{"formula": "thermal ALD of Cu on Cu(111) from Cu(P(CH3)3)(acac), then O2, then H2", "case": "doses: 10 Pa for 2 s then 100 Pa for 10 s then 100 Pa for 10 s, with 5 s purges, acac: acetylacetonate", "xc": "a mean-field microkinetic model on RPBE//rev-vdW-DF2 (worse than guessing on published processes)", "remark": "this model missed its lab check; the model has no sink for the precursor's carbon, so any that stays limits growth; saturation is unsure, as dense layers rebuild the surface; no growth of Cu; that may be false, as this functional puts deposition too far uphill", "net areal density of Cu atoms added per cycle at 300 °C [atoms/nm²]": 0.00, "net areal density of Cu atoms added per cycle at 400 °C [atoms/nm²]": 0.00}